First-principles data

Zr<sub>2</sub>Mg in I4/mmm, #139 was studied in DFT-PBEsol, where its density of states within about 0.2 eV of the Fermi level equals 0.782 states/eV per atom, its mean Fermi velocity equals 3.313 10⁵ m/s, its Drude plasma energy (mean over directions) equals 3.903 eV, its Drude plasma energy (in the basal plane) equals 4.159 eV, its Drude plasma energy (along c) equals 3.331 eV and its resistivity times mean free path, ρλ (mean over directions) equals 14.80 10⁻¹⁶ Ω m².
MgCd<sub>3</sub>S<sub>2</sub>Se<sub>2</sub> in R-3m, #166 was studied in DFT (LDA), where its density of states within about 0.2 eV of the Fermi level equals 0.091 states/eV per atom.
Within DFT (LDA), TaRhCoZn in I-4m2, #119 (P = 20 GPa) is found to have a density of states within about 0.2 eV of the Fermi level of 0.345 states/eV per atom and a mean Fermi velocity of 5.406 10⁵ m/s.
TaRh2 in Cmcm (-2.4% biaxial strain in the (010) plane) was studied in DFT (r2SCAN), where its density of states within about 0.2 eV of the Fermi level equals 0.639 states/eV per atom, its energy relative to the unstrained cell equals 21.57 meV/atom and its mean in-plane stress, positive in tension equals -9.860 GPa.
Si<sub>3</sub>C<sub>2</sub> in Cm, #8 (biaxially strained by -0.8% in the (001) plane) was studied in GFN1-xTB (tight binding), where its density of states within about 0.2 eV of the Fermi level equals 0.219 states/eV per atom, its energy relative to the unstrained cell equals 0.896 meV/atom and its mean in-plane stress, positive in tension equals -1.444 GPa.
Within DFT (r2SCAN), CaZrP2 in R-3m is found to have a density of states within about 0.2 eV of the Fermi level of 0.113 states/eV per atom, a Drude plasma energy (mean over directions) of 2.064 eV, a Drude plasma energy (in the basal plane) of 2.181 eV, a Drude plasma energy (along c) of 1.808 eV, a resistivity times mean free path, ρλ (mean over directions) of 65.86 10⁻¹⁶ Ω m² and a resistivity times mean free path, ρλ (in the basal plane) of 59.77 10⁻¹⁶ Ω m².
NiCoSe2 in R-3m was studied in AM05, where its density of states within about 0.2 eV of the Fermi level equals 0.896 states/eV per atom, its mean Fermi velocity equals 1.962 10⁵ m/s, its spin polarisation near the Fermi level equals -57.01 % and its largest spin moment on one atom equals 0.469 μB.
MoPt<sub>2</sub> in I4/mmm, #139 was studied in DFT-PBEsol, where its density of states within about 0.2 eV of the Fermi level equals 0.734 states/eV per atom and its mean Fermi velocity equals 2.306 10⁵ m/s.
W<sub>2</sub>IrCo in I4/mmm, #139 (same cell size and shape as W<sub>2</sub>IrRh) was studied in vdW-DF-cx, where its density of states within about 0.2 eV of the Fermi level equals 0.530 states/eV per atom, its mean Fermi velocity equals 5.994 10⁵ m/s and its largest spin moment on one atom equals 0.000 μB.
Within WC, MgGa<sub>3</sub> in Pm-3m, #221 is found to have a density of states within about 0.2 eV of the Fermi level of 0.352 states/eV per atom and a mean Fermi velocity of 12.49 10⁵ m/s.
Within BEEF-vdW, CaAlLaAg in P4mm, #99 (remark: doubtful) is found to have a density of states within about 0.2 eV of the Fermi level of 0.677 states/eV per atom and a mean Fermi velocity of 2.628 10⁵ m/s.
Within hybrid DFT (HSE06), LaYPd<sub>2</sub> in Fm-3m, #225 (same cell size and shape as LaYAg<sub>2</sub>) is found to have a density of states within about 0.2 eV of the Fermi level of 0.607 states/eV per atom and a mean Fermi velocity of 6.124 10⁵ m/s.
AuAg in Pmmn was studied in DFT (LDA), where its density of states within about 0.2 eV of the Fermi level equals 0.331 states/eV per atom.
Within DFT (r2SCAN), Ni<sub>4</sub>NbV<sub>3</sub> in I4/mmm, #139 is found to have a density of states within about 0.2 eV of the Fermi level of 0.923 states/eV per atom.
W<sub>5</sub>Ag in Cmmm, #65 (biaxially strained by +2% in the (001) plane) was studied in r²SCAN+D3(BJ)+SOC, where its density of states within about 0.2 eV of the Fermi level equals 0.717 states/eV per atom, its energy relative to the unstrained cell equals 17.88 meV/atom and its mean in-plane stress, positive in tension equals 8.486 GPa.
MgIrAgAl in F-43m was studied in DFT (r2SCAN), where its density of states within about 0.2 eV of the Fermi level equals 0.333 states/eV per atom, its mean Fermi velocity equals 8.928 10⁵ m/s, its Drude plasma energy (mean over directions) equals 7.136 eV and its resistivity times mean free path, ρλ (mean over directions) equals 9.682 10⁻¹⁶ Ω m².
Within rev-vdW-DF2, Rh<sub>2</sub>CuGa in Fm-3m, #225 is found to have a density of states within about 0.2 eV of the Fermi level of 1.039 states/eV per atom and a mean Fermi velocity of 3.359 10⁵ m/s.
Within rVV10, Ti<sub>4</sub>MoIr<sub>3</sub> in P4/mmm, #123 is found to have a density of states within about 0.2 eV of the Fermi level of 0.868 states/eV per atom.
Ti<sub>3</sub>Zn<sub>2</sub>In in P4/mmm, #123 was studied in hybrid DFT (HSE06), where its density of states within about 0.2 eV of the Fermi level equals 0.764 states/eV per atom.
Within DFT-PBEsol, La<sub>2</sub>PtAu in Amm2, #38 is found to have a density of states within about 0.2 eV of the Fermi level of 0.814 states/eV per atom, a mean Fermi velocity of 4.602 10⁵ m/s, a shear modulus (Hill average) of 17.56 GPa, a Young's modulus (Hill average) of 49.25 GPa, a Drude plasma energy (mean over directions) of 4.806 eV and a resistivity times mean free path, ρλ (mean over directions) of 11.49 10⁻¹⁶ Ω m².
beta-tin (-0.5% strain applied along the [001] axis) was studied in DFT (LDA), where its density of states within about 0.2 eV of the Fermi level equals 0.488 states/eV per atom, its mean Fermi velocity equals 12.46 10⁵ m/s, its energy relative to the unstrained cell equals 0.210 meV/atom and its uniaxial stress, positive in tension equals -0.376 GPa.
Within DFT (r2SCAN), Ti<sub>3</sub>LiAl<sub>2</sub> in Cmmm, #65 (same cell size and shape as Ti<sub>3</sub>ZnAl<sub>2</sub>) is found to have a density of states within about 0.2 eV of the Fermi level of 0.989 states/eV per atom, a Drude plasma energy (mean over directions) of 4.031 eV and a resistivity times mean free path, ρλ (mean over directions) of 10.34 10⁻¹⁶ Ω m².
Within DFT (r2SCAN), RbNaCdF<sub>6</sub> in P312, #149 (+1.5% shear deformation between [11-20] and [0001]) is found to have a density of states within about 0.2 eV of the Fermi level of 1.218 states/eV per atom, an energy relative to the unstrained cell of 0.152 meV/atom and a shear stress of 0.173 GPa.
Within LDA (VWN), LiPdAu<sub>6</sub> in I4/mmm, #139 is found to have a density of states within about 0.2 eV of the Fermi level of 0.340 states/eV per atom.
Y<sub>4</sub>ZnSi<sub>3</sub> in P4/mmm, #123 (same cell size and shape as Y<sub>4</sub>ZnGa<sub>3</sub>) was studied in DFT-PBEsol, where its density of states within about 0.2 eV of the Fermi level equals 0.784 states/eV per atom.
Within HSE03, ZrTaSnSe<sub>6</sub> in P3m1, #156 is found to have a density of states within about 0.2 eV of the Fermi level of 0.264 states/eV per atom.
Zr4GaSi in I422 was studied in DFT-PBEsol, where its density of states within about 0.2 eV of the Fermi level equals 0.740 states/eV per atom, its shear modulus (Hill average) equals 75.01 GPa, its Young's modulus (Hill average) equals 187.3 GPa, its elastic constant C11 equals 192.9 GPa, its elastic constant C12 equals 81.73 GPa and its elastic constant C13 equals 89.04 GPa.
CaAg<sub>5</sub> in F-43m, #216 was studied in DFT (r2SCAN), where its density of states within about 0.2 eV of the Fermi level equals 0.415 states/eV per atom, its Drude plasma energy (mean over directions) equals 5.904 eV and its resistivity times mean free path, ρλ (mean over directions) equals 12.77 10⁻¹⁶ Ω m².
hexagonal Pd<sub>2</sub>Ge in P-62m, #189 (biaxially strained by -1% in the (0001) plane) was studied in LAK, where its density of states within about 0.2 eV of the Fermi level equals 0.225 states/eV per atom, its energy relative to the unstrained cell equals 1.373 meV/atom and its mean in-plane stress, positive in tension equals -1.262 GPa.
Within r²SCAN+rVV10, CrRh in Pmma, #51 (P = 4 GPa) is found to have a density of states within about 0.2 eV of the Fermi level of 0.970 states/eV per atom and a mean Fermi velocity of 3.682 10⁵ m/s.
Within DFT (r2SCAN), rocksalt indium monotelluride is found to have a density of states within about 0.2 eV of the Fermi level of 0.480 states/eV per atom and a mean Fermi velocity of 9.473 10⁵ m/s.
Ba<sub>4</sub>PtP in P2/m, #10 (biaxially strained by -1% in the (010) plane) was studied in DFT (r2SCAN), where its density of states within about 0.2 eV of the Fermi level equals 0.625 states/eV per atom.